Computed values

hexagonal LuVN<sub>2</sub> (P6<sub>3</sub>/mmc), in the LuNbN<sub>2</sub> lattice
functional: DFT (r2SCAN)
mean distance to the nearest neighbour: 2.243 Å
mean distance from the V site to its 6 nearest neighbours: 2.213 Å

Zr8MnNi (C2/m), +1.5% uniaxial strain along [010], other dimensions held
functional: DFT (r2SCAN)
mean distance to the nearest neighbour: 2.771 Å
shortest distance from Mn to its first shell of neighbours: 2.685 Å
longest distance from Mn to its first shell of neighbours: 2.856 Å

orthorhombic SnC<sub>6</sub>Si (Amm2), ε = +2% along [010], all other strain components zero
functional: r²SCAN+rVV10
mean distance to the nearest neighbour: 1.543 Å
shortest distance from Sn to its first shell of neighbours: 2.217 Å
longest distance from Sn to its first shell of neighbours: 2.217 Å

tetragonal Hf<sub>2</sub>PdAs<sub>4</sub> (P-4m2), applied [110]–[001] shear of +2.25%
functional: DFT (r2SCAN)
mean distance to the nearest neighbour: 2.607 Å
shortest distance from Pd to its first shell of neighbours: 2.462 Å
longest distance from Pd to its first shell of neighbours: 2.473 Å